Formula & System & Functional & Remark & Result \\
\hline
pristine rutile GeO$_{2}$(110) & etch step *Ge + *OH + HF(g) → *Ge-F + H2O(g) (HF turning OH into H2O; once the site has reacted with 1 HF), 1.07 nm² cell & r2SCAN+rVV10 & sensitive to the slab's thickness & Ge-F distance at the transition state (a bond that the reaction forms) 1.96 Å; O-H distance at the transition state (a bond that the reaction forms) 1.22 Å; F-H distance at the transition state (a bond that the reaction breaks) 1.17 Å; O-Ge distance at the transition state (a bond that the reaction breaks, shorter of two) 2.11 Å; O-Ge distance at the transition state (a bond that the reaction breaks, longer of two) 2.11 Å; lower bound on the transition state's imaginary frequency 404 cm-1 \\
Ge(100)-(2×1), with one H on each dimer atom & etch step (*Ge)2(*GeH)GeH + HF(g) → (*Ge)2(*GeH)GeF + H2(g) (HF replacing H), 1.28 nm² cell & r2SCAN+rVV10 & - & Ge-F distance at the transition state (a bond that the reaction forms) 2.15 Å; H-H distance at the transition state (a bond that the reaction forms) 0.90 Å; F-H distance at the transition state (a bond that the reaction breaks) 1.34 Å; Ge-H distance at the transition state (a bond that the reaction breaks) 1.89 Å; lower bound on the transition state's imaginary frequency 962 cm-1 \\
Si0.5Ge0.5(100)-(2×1), with one H on each dimer atom & etch step (*Ge)GeF3 + HF(g) + H2O(g) → *GeH + GeF4(g) + H2O(g) (HF breaking the last Ge-Ge back bond, with H2O as the proton's relay; once the site has reacted with 2 HF), 1.22 nm² cell & r2SCAN+rVV10 & one random arrangement of the alloy & Ge-F distance at the transition state (a bond that the reaction forms) 1.80 Å; O-H distance at the transition state (a bond that the reaction forms) 0.98 Å; Ge-H distance at the transition state (a bond that the reaction forms) 1.85 Å; F-H distance at the transition state (a bond that the reaction breaks) 2.13 Å; O-H distance at the transition state (a bond that the reaction breaks) 1.36 Å; Ge-Ge distance at the transition state (a bond that the reaction breaks) 2.84 Å \\
Si(100)-(2×1), with one H on each dimer atom & etch step (*Si)2(*SiH)GeF + HF(g) + H2O(g) → (*Si)2GeF2 + *SiH2 + H2O(g) (HF breaking the Ge-Si dimer bond, with H2O as the proton's relay; Ge in place of the reacting Si atom), 1.18 nm² cell & r2SCAN+rVV10 & - & Ge-F distance at the transition state (a bond that the reaction forms) 1.89 Å; O-H distance at the transition state (a bond that the reaction forms) 1.09 Å; Si-H distance at the transition state (a bond that the reaction forms) 2.18 Å; F-H distance at the transition state (a bond that the reaction breaks) 1.27 Å; O-H distance at the transition state (a bond that the reaction breaks) 1.03 Å; Ge-Si distance at the transition state (a bond that the reaction breaks) 3.24 Å \\